Computed values

1. cadmium pyrosulfate (No. 14), T = 300 K: r2SCAN meta-GGA four phonon percent of heat carrying phonons scattering 7, tunnelling percent of conductivity 26
2. CoS2O8 (No. 12), T = 300 K: r2SCAN+U+rVV10 four phonon percent of heat carrying phonons scattering 19, tunnelling percent of conductivity 3
3. KNaTeO3·3H2O (P31c), at 300 K: r2SCAN meta-GGA four phonon percent of heat carrying phonons scattering 11, tunnelling percent of conductivity 35
4. Ba2CaSi4B2O14 (I-42m), at 300 K: r2SCAN meta-GGA four phonon percent of heat carrying phonons scattering 9, tunnelling percent of conductivity 27
5. RuSr2H6 (No. 225), T = 300 K: r2SCAN meta-GGA four phonon percent of heat carrying phonons scattering 27, tunnelling percent of conductivity 2
6. Sr2OsH6 (Fm-3m), at 300 K: r2SCAN meta-GGA four phonon percent of heat carrying phonons scattering 23
7. PbK2P4O12 (No. 82), T = 300 K: r2SCAN meta-GGA four phonon percent of heat carrying phonons scattering 9, tunnelling percent of conductivity 33
8. shortite Na2Ca2C3O9, T = 300 K: r2SCAN meta-GGA four phonon percent of heat carrying phonons scattering 13, tunnelling percent of conductivity 24
9. Au3La3Sb4 (No. 220), T = 600 K: r2SCAN+rVV10 four phonon percent of heat carrying phonons scattering 8
10. Mo2FeCsO8 (No. 147), T = 300 K: r2SCAN+U four phonon percent of heat carrying phonons scattering 13, tunnelling percent of conductivity 20
11. Rb3VO8C (No. 8), T = 300 K: r2SCAN meta-GGA four phonon percent of heat carrying phonons scattering 14, tunnelling percent of conductivity 22
12. gallium(III) arsenate (No. 20), T = 300 K: r2SCAN meta-GGA four phonon percent of heat carrying phonons scattering 6, tunnelling percent of conductivity 4
13. Co4B6O13 (No. 217), T = 300 K: r2SCAN+U four phonon percent of heat carrying phonons scattering 3
14. NdTa7O19 (P-6c2), at 300 K: r2SCAN meta-GGA four phonon percent of heat carrying phonons scattering 25
15. ZrSe2 (P63mc), at 300 K: r2SCAN+rVV10 four phonon percent of heat carrying phonons scattering 7, tunnelling percent of conductivity 1
16. ZnS2O6F2 (No. 147), T = 300 K: r2SCAN+rVV10 four phonon percent of heat carrying phonons scattering 10, tunnelling percent of conductivity 11
17. Ca(N3)2 (Fddd), at 300 K: r2SCAN meta-GGA four phonon percent of heat carrying phonons scattering 10, tunnelling percent of conductivity 16
18. PbB5O7F3 (Cmc21), at 300 K: r2SCAN meta-GGA four phonon percent of heat carrying phonons scattering 14, tunnelling percent of conductivity 24
19. ekanite (ThCa2Si8O20), T = 300 K: r2SCAN meta-GGA four phonon percent of heat carrying phonons scattering 14, tunnelling percent of conductivity 44
20. NaNdS2O8 (No. 2), T = 300 K: r2SCAN meta-GGA four phonon percent of heat carrying phonons scattering 14, tunnelling percent of conductivity 21
21. CuInO5P (No. 62), T = 600 K: r2SCAN meta-GGA four phonon percent of heat carrying phonons scattering 19, tunnelling percent of conductivity 23
22. RhZnSr2O6 (No. 14), T = 300 K: r2SCAN meta-GGA four phonon percent of heat carrying phonons scattering 11, tunnelling percent of conductivity 23
23. Li2Na2B2O5 (No. 63), T = 300 K: r2SCAN meta-GGA four phonon percent of heat carrying phonons scattering 22, tunnelling percent of conductivity 20
24. sodium acid fluoride (No. 166), T = 300 K: r2SCAN meta-GGA four phonon percent of heat carrying phonons scattering 23, tunnelling percent of conductivity 3